{"formula": "Nb2N", "sg": "#162", "case": "Mg diffusing by the vacancy mechanism, on Nb's site, paired with a vacancy of Nb", "xc": "r2SCAN", "magnesium Bader net charge in the minimum-energy state [e]": 1.60, "magnetic moment of the magnesium atom in the minimum-energy configuration [μ_B]": 0, "ΔV_rel (ground state) [Å3]": -4.4, "shortest Mg-N distance in the lowest-energy state [Å]": 2.18}
{"formula": "GaP", "case": "vacant P site paired with Mg at the Ga position, charge -2, atom: Mg with 3 P at 2.52 to 2.62 Å and 1 Ga at 2.87 Å, part of the defect", "xc": "r2SCAN", "ground-state partial charge on magnesium from Bader analysis [e]": 1.54}